We ran r²SCAN+rVV10 on Ba2In2Bi3 (space group C2/m) and found that its density is 7.18 g/cm³, its energy above competing phases is 20 meV/atom, its cohesive energy is 3.18 eV/atom and its states at Fermi level is 0.19 per eV per atom.
Experiment gives YN (Fm-3m) a density of 5.9 g/cm³ and a cohesive energy of 1197 kJ/mol (heats of formation). We ran r2SCAN on B1 yttrium mononitride and found that its density is 5.82 g/cm³ and its cohesive energy is 6.41 eV/atom.
We ran r²SCAN+rVV10 on Y5SnTe5 (space group C2/m, monoclinic) and found that its density is 5.74 g/cm³, its energy above competing phases is -14 meV/atom, its cohesive energy is 4.99 eV/atom and its states at Fermi level is 0.22 per eV per atom.
We ran r2SCAN on In2TeS4 (space group I4/m, tetragonal) and found that its density is 4.31 g/cm³, its energy above competing phases is 45 meV/atom and its cohesive energy is 3.19 eV/atom.